F$_{7}$IrSr (space group C2/m, No. 12) was studied in r2SCAN, where its formation enthalpy equals -2.53 eV/atom.
Within PBE, La$_{2}$MgNiO$_{6}$ (space group P2$_{1}$/c, No. 14) is found to have a magnetization M of 0.00 μB per atom.
Within PBE, 1T-S$_{2}$Zr is found to have an average volume per atom of 26.5 Å³ per atom.
HfRb$_{2}$S$_{3}$ (space group Cmc2$_{1}$, No. 36) was studied in PBE, where its D$_{calc}$ equals 3.22 g cm⁻³, its energy relative to competing phases equals 10 meV/atom and its cohesive energy equals 4.28 eV/atom.